First-principles data

B2Ir2Re (space group I4/mmm) | DFT-LDA | density 17.93 g/cm³ | states at Fermi level 0.50 per eV per atom
BiHgO2Cl (space group Cmcm), (010) surface | HSE06, with the vacuum from r2SCAN+rVV10 | ionisation energy by HSE06 7.12 eV | electron affinity by HSE06 at the most stable face 5.37 eV
SrIF (space group P4/nmm) | HSE06 hybrid DFT | computed least direct gap 5.49 eV
Ca2CdN2 (space group I4/mmm) | r2SCAN+rVV10 | density 4.33 g/cm³ | energy above competing phases 0 meV/atom | cohesive energy 3.80 eV/atom
Si: the Si(001) surface with 3 O and 2 Si added, structure 69e441 | r2SCAN meta-GGA | energy from the start -0.32 eV
As6Co4K3W2 (space group C2/m) | r2SCAN meta-GGA | energy of formation -0.30 eV per atom
MnP-type GePd(111) surface (space group Pnma) | r2SCAN+rVV10 | work function 4.72 eV
Cl10HgMg4 (space group R-3m) | G0W0@r2SCAN (with r2SCAN's spin-orbit coupling added) | computed least direct gap by G0W0 with spin-orbit coupling 4.66 eV | computed excess of the least direct gap over the band gap by G0W0 with spin-orbit coupling 0.00 eV